Computed values

Zr2CoNi (P21/m), at 4 GPa / r2SCAN meta-GGA (remark: without LO-TO splitting) / ω<sub>max</sub>(Γ) 232 cm⁻¹
CoGe2 (Cmce) / r2SCAN meta-GGA / DOS near E<sub>F</sub> (about ±0.4 eV) 0.390 states/eV per atom
rock-salt sodium fluoride (Fm-3m) / r2SCAN meta-GGA / lattice constant a 4.595 angstrom / ρ 2.875 g/cc / ⟨d<sub>NN</sub>⟩ 2.297 angstrom / average distance d<sub>avg</sub> from F to the 6 nearest atoms 2.297 angstrom [lab value: a = 4.633 Å (cubic, 298 K, asymmetric X-ray film method), density = 2.828 g/cm³]
barium manganese arsenide (BaMnAs) (P4/nmm) / r2SCAN meta-GGA (remark: doubtful: it relaxed to a cell whose proportions differ from the given one's by over 8%) / bulk elastic modulus 26 GPa
La-Sn compound LaSn<sub>2</sub> (I4<sub>1</sub>/amd) / MACE-MPA-0 (machine-learned potential) (remark: without LO-TO splitting) / ω<sub>max</sub>(Γ) 170 cm⁻¹
PdCu (P-6m2) / r2SCAN meta-GGA / lattice constant a 2.698 angstrom / lattice parameter c 4.250 angstrom / ρ 10.53 g/cc / ⟨d<sub>NN</sub>⟩ 2.635 angstrom
Ga<sub>2</sub>S<sub>2</sub>Se (I4<sub>1</sub>md) / r2SCAN meta-GGA / ΔH<sub>f</sub> -0.78 eV atom⁻¹
BAl<sub>4</sub>PSb<sub>4</sub> (R3m) / MACE-MPA-0 (machine-learned potential) / ΔH<sub>f</sub> -0.03 eV atom⁻¹
strontium calcium chloride (SrCaCl<sub>2</sub>) (R-3m) / DFT (PBEsol) / DOS near E<sub>F</sub> (about ±0.2 eV) 0.415 states/eV per atom / Fermi velocity averaged over the Fermi surface 2.627 10⁵ m/s / shear modulus (VRH average) 7.30 GPa / VRH-averaged elastic modulus E 20.00 GPa / elastic modulus C<sub>11</sub> 35.03 GPa / elastic modulus C<sub>12</sub> 16.15 GPa
Sc<sub>4</sub>Se<sub>3</sub>STe<sub>2</sub> (C2) / PET-MAD-S 1.6 (machine-learned potential) / shear modulus (VRH average) 29.64 GPa / VRH-averaged elastic modulus E 73.12 GPa / Poisson's ratio ν<sub>H</sub> in the Hill approximation 0.234 / polycrystalline P-wave velocity 4.409 km s⁻¹ / transverse acoustic velocity v<sub>T</sub> in polycrystalline form 2.599 km s⁻¹ / Debye temperature (elastic) 287.1 K
Ga<sub>5</sub>AlAs<sub>4</sub>Sb<sub>2</sub> (Pmm2) / MACE-MPA-0 (machine-learned potential) / ΔH<sub>f</sub> -0.29 eV atom⁻¹
Mg2Ge2P3Sb (C2) / r2SCAN meta-GGA (remark: without LO-TO splitting) / ω<sub>max</sub>(Γ) 375 cm⁻¹
palladium aluminum oxide (PdAlO<sub>2</sub>) (R-3m) / DFT (PBEsol) / lowest zone-centre optic mode frequency (negative when imaginary) 174.4 cm⁻¹
SnHfSiGeO<sub>7</sub> (P1) / HSE06 hybrid DFT / ΔH<sub>f</sub> -2.41 eV atom⁻¹
sodium tantalum bismuth oxide (Na<sub>2</sub>TaBiO<sub>6</sub>) (R3) / MACE-MPA-0 (machine-learned potential) / lowest zone-centre optic mode frequency (negative when imaginary) 12.38 cm⁻¹
Cd<sub>3</sub>MgS<sub>2</sub>Se<sub>2</sub> (R3m) / r2SCAN meta-GGA / cell volume per atom 26.4 Å³ per atom